Calculated properties

[DFT-r2SCAN] Ca2RhPd3Sn4 (P-4m2, #115): reflectance at a wavelength of 450 nm = 48 %, reflectance at a wavelength of 550 nm = 61 %, reflectance at a wavelength of 633 nm = 69 %, reflectance at a wavelength of 650 nm = 69 %
[DFT-r2SCAN] Y2Rh3ZnGa4 (P-4m2, #115): reflectance at a wavelength of 450 nm = 54 %, reflectance at a wavelength of 550 nm = 51 %, reflectance at a wavelength of 633 nm = 61 %, reflectance at a wavelength of 650 nm = 63 %
[DFT-r2SCAN] CuIn (C2/m): reflectance at a wavelength of 450 nm = 74 %, reflectance at a wavelength of 550 nm = 75 %, reflectance at a wavelength of 633 nm = 72 %, reflectance at a wavelength of 650 nm = 71 %
[DFT-r2SCAN] Hf4CO (I4_1md, #109): reflectance at a wavelength of 450 nm = 40 %, reflectance at a wavelength of 550 nm = 42 %, reflectance at a wavelength of 633 nm = 44 %, reflectance at a wavelength of 650 nm = 45 %
[DFT-r2SCAN] YbHg2 (P6/mmm, #191): reflectance at a wavelength of 450 nm = 50 %, reflectance at a wavelength of 550 nm = 69 %, reflectance at a wavelength of 633 nm = 72 %, reflectance at a wavelength of 650 nm = 72 %
[DFT-r2SCAN] ordered La2ZnIn0.5Al0.5 (R-3m, #166): reflectance at a wavelength of 450 nm = 61 %, reflectance at a wavelength of 550 nm = 61 %, reflectance at a wavelength of 633 nm = 58 %, reflectance at a wavelength of 650 nm = 58 %
[DFT-r2SCAN] full-Heusler Mn2VSi: reflectance at a wavelength of 450 nm = 64 %, reflectance at a wavelength of 550 nm = 58 %, reflectance at a wavelength of 633 nm = 58 %, reflectance at a wavelength of 650 nm = 58 %
[DFT-r2SCAN] ZrIr2Zn (P4/mmm, #123): reflectance at a wavelength of 450 nm = 54 %, reflectance at a wavelength of 550 nm = 56 %, reflectance at a wavelength of 633 nm = 56 %, reflectance at a wavelength of 650 nm = 56 %
[DFT-r2SCAN] Pr2Ni3Ge5 (Ibam, #72): reflectance at a wavelength of 450 nm = 49 %, reflectance at a wavelength of 550 nm = 51 %, reflectance at a wavelength of 633 nm = 53 %, reflectance at a wavelength of 650 nm = 53 %
[DFT-r2SCAN] ordered LaPd2In0.5Ga0.5 (P-3m1, #164): reflectance at a wavelength of 450 nm = 37 %, reflectance at a wavelength of 550 nm = 35 %, reflectance at a wavelength of 633 nm = 52 %, reflectance at a wavelength of 650 nm = 56 %
[DFT-r2SCAN] Mg6Rh5Au (Cmmm, #65): reflectance at a wavelength of 450 nm = 54 %, reflectance at a wavelength of 550 nm = 61 %, reflectance at a wavelength of 633 nm = 64 %, reflectance at a wavelength of 650 nm = 64 %
[DFT-r2SCAN] Rh2WGa (P4/mmm): reflectance at a wavelength of 450 nm = 56 %, reflectance at a wavelength of 550 nm = 58 %, reflectance at a wavelength of 633 nm = 59 %, reflectance at a wavelength of 650 nm = 59 %
[r2SCAN+rVV10] MgNi2Bi4 (Cmcm, #63): reflectance at a wavelength of 450 nm = 52 %, reflectance at a wavelength of 550 nm = 54 %, reflectance at a wavelength of 633 nm = 52 %, reflectance at a wavelength of 650 nm = 52 %
[DFT-r2SCAN] Mg6NiPd5 (Cmmm, #65): reflectance at a wavelength of 450 nm = 53 %, reflectance at a wavelength of 550 nm = 64 %, reflectance at a wavelength of 633 nm = 67 %, reflectance at a wavelength of 650 nm = 68 %
[DFT-r2SCAN] MgZn2Ga (Cmcm, #63): reflectance at a wavelength of 450 nm = 77 %, reflectance at a wavelength of 550 nm = 72 %, reflectance at a wavelength of 633 nm = 69 %, reflectance at a wavelength of 650 nm = 68 %
[DFT-r2SCAN] ScAgGa (C2/m): reflectance at a wavelength of 450 nm = 40 %, reflectance at a wavelength of 550 nm = 46 %, reflectance at a wavelength of 633 nm = 51 %, reflectance at a wavelength of 650 nm = 52 %